Computed values

Compound; Symmetry; Theory; Result
RuRh6Pt; P4/mmm, no. 123; r²SCAN; "optical reflectivity R at 450 nm 77 %; optical reflectivity R at 550 nm 81 %; optical reflectivity R at 633 nm 82 %; optical reflectivity R at 650 nm 82 %"
W2O3(PO4)2; Pnma, no. 62; r²SCAN shifted to the HSE06 gap; "direct absorption onset at α = 1 μm⁻¹ 4.13 eV; calculated offset of the absorption onset above the band gap 0.15 eV; direct absorption onset at α = 10 μm⁻¹ 4.55 eV; α_direct at λ = 589 nm 0.00 per μm; theoretical maximum power conversion efficiency of a 0.5 μm thick solar cell from direct absorption 0.0 %"